Crystal; Space group; Case; Theory; Density of states within about 0.2 eV of the Fermi level [states/eV per atom]; Mean Fermi velocity [10⁵ m/s]
orthorhombic ordered W₀.₅Mo₀.₅; Cmmm, #65; -4.5% biaxial strain parallel to (001); DFT (LDA); 0.560; 8.074